DFT results

Formula  Space group  Functional  Magnetization M [μB/atom]
W2Cr3Fe  R-3m  r2SCAN  0.54